Calculated properties

- wolframite-type MnWO4: DFT (LDA) maximum phonon frequency at Γ with the non-analytical term correction 769 cm^-1
- α-KLuW2O8: revPBE maximum phonon frequency at Γ with the non-analytical term correction 902 cm^-1
- GaN: DFT-r2SCAN maximum phonon frequency at Γ with the non-analytical term correction 741 cm^-1; vs lab value: zone-centre LO phonon = 730 cm⁻¹
- 2H-SnS2: DFT-PBE maximum phonon frequency at Γ with the non-analytical term correction 343 cm^-1
- zircon-type TmPO4: DFT-PBEsol maximum phonon frequency at Γ with the non-analytical term correction 1169 cm^-1
- NiO (Fm-3m): DFT-PBE maximum phonon frequency at Γ with the non-analytical term correction 422 cm^-1, long-wavelength LO phonon frequency ω_LO 422 cm^-1; vs lab value: zone-centre LO phonon = 580 cm⁻¹ (298 K, green NiO, infrared)
- 211 MAX phase V2AlC: HSE06+D3 (remark: the same as without the splitting, since it is a metal in HSE06+D3) maximum phonon frequency at Γ with the non-analytical term correction 753 cm^-1
- CuAs2O4 (P42/mbc): revPBE (remark: it relaxed far from the starting structure) maximum phonon frequency at Γ with the non-analytical term correction 736 cm^-1
- WTe2 (Pmn21): r2SCAN+rVV10 (remark: the same as without the splitting, since it is a metal in r²SCAN+rVV10) maximum phonon frequency at Γ with the non-analytical term correction 240 cm^-1
- MgO: DFT-HSE06 maximum phonon frequency at Γ with the non-analytical term correction 722 cm^-1, long-wavelength LO phonon frequency ω_LO 722 cm^-1; vs lab value: zone-centre LO phonon = 718 cm⁻¹ (cubic, 298 K)
- sulvanite (Cu3VS4): B3LYP maximum phonon frequency at Γ with the non-analytical term correction 458 cm^-1
- spinel LiTi2O4 (Fd-3m): DFT-r2SCAN (remark: the same as without the splitting, since it is a metal in r²SCAN) maximum phonon frequency at Γ with the non-analytical term correction 639 cm^-1
- cubic CdF2: HSE06+D3 maximum phonon frequency at Γ with the non-analytical term correction 393 cm^-1, long-wavelength LO phonon frequency ω_LO 393 cm^-1; vs lab value: zone-centre LO phonon = 380 cm⁻¹ (fluorite, 298 K)
- Ta4AlC3 MAX phase: r2SCAN+rVV10 (remark: the same as without the splitting, since it is a metal in r²SCAN+rVV10) maximum phonon frequency at Γ with the non-analytical term correction 721 cm^-1
- Ge: r2SCAN+rVV10 maximum phonon frequency at Γ with the non-analytical term correction 299 cm^-1; vs lab value: zone-centre LO phonon = 37 meV (p-type)
- WOCl4 (I4): r2SCAN+D4 maximum phonon frequency at Γ with the non-analytical term correction 921 cm^-1
- YBCO (Ba2YCu3O7): rVV10 (remark: the same as without the splitting, since it is a metal in rVV10) maximum phonon frequency at Γ with the non-analytical term correction 553 cm^-1
- scheelite-type PbMoO4: r2SCAN, harmonic maximum phonon frequency at Γ with the non-analytical term correction 894 cm^-1
- zinc-blende CuBr: HSE06+D3 maximum phonon frequency at Γ with the non-analytical term correction 175 cm^-1, long-wavelength LO phonon frequency ω_LO 175 cm^-1; vs lab value: zone-centre LO phonon = 170 cm⁻¹ (zincblende, 40 K)
- cubic BaZrO3 (Pm-3m): PBE0 maximum phonon frequency at Γ with the non-analytical term correction 697 cm^-1
- RuO2 (P42/mnm): SCAN (remark: the same as without the splitting, since it is a metal in SCAN) maximum phonon frequency at Γ with the non-analytical term correction 721 cm^-1
- Cs2HfF6 (P-3m1): DFT-r2SCAN maximum phonon frequency at Γ with the non-analytical term correction 581 cm^-1
- AgAuTe4 (P2/c): DFT-PBEsol (remark: the same as without the splitting, since it is a metal in PBEsol) maximum phonon frequency at Γ with the non-analytical term correction 168 cm^-1
- cubic PbF2: PBE+D3 maximum phonon frequency at Γ with the non-analytical term correction 316 cm^-1, long-wavelength LO phonon frequency ω_LO 316 cm^-1; vs lab value: zone-centre LO phonon = 338 cm⁻¹ (fluorite, 298 K)